Computed values

Au₃Cu₅ (space group Cmmm) was studied in DFT-r2SCAN, where its volume equals 13.8 Å³ per atom.
Within DFT-HSE06, GaSr₂N (space group Pnma) is found to have a volume of 24.5 Å³ per atom.
Within DFT-HSE06, huntite-type TbGa₃B₄O₁₂ is found to have a volume of 9.6 Å³ per atom.
Bi₂ZnCa (space group P4/nmm) was studied in r2SCAN+rVV10, where its volume equals 27.1 Å³ per atom.
Co4Ni15Ge (space group P4/mmm) was studied in DFT-r2SCAN, where its volume equals 10.7 Å³ per atom.
TcV₇Ag₈F₄₈ (space group P1̄) was studied in DFT-r2SCAN, where its volume equals 14.0 Å³ per atom.
Within DFT-PBEsol, Cu₄Hf₃Si₂ (space group P6̄2m) is found to have a volume of 14.7 Å³ per atom.
Within DFT-r2SCAN, Ga₃Fe₁₀LaC (space group Fmm2) is found to have a volume of 13.8 Å³ per atom.
Within DFT-r2SCAN, InPrO₃ (space group Pnma) is found to have a volume of 13.8 Å³ per atom.
Cu₂RbI₃ (space group Cmcm) was studied in r2SCAN+rVV10, where its volume equals 33.4 Å³ per atom.
Within DFT-r2SCAN, Zr₈Cr₈BiAg₇S₃₂ (space group Fmm2) is found to have a volume of 20.9 Å³ per atom.
ZrHfN (space group Pmn2₁) was studied in DFT-r2SCAN, where its volume equals 15.8 Å³ per atom.